First-principles data

Fe1 Hf6 Te2 (#189) by DFT-r2SCAN => DOS at EF with SOC 0.51 per eV per atom